RPBE//rev-vdW-DF2 run on reaction Ru(dmbd)(CO)3* + O* → Ru(CH3C(CH)C(CH2)CH3)(CO)3* + OH* on Ru(0001), dmbd: 2,3-dimethylbutadiene (remark: this method puts whole depositions too far uphill; a ligand is bound by another atom than usual) finished: Δ_rE for separately adsorbed species = 0.31 eV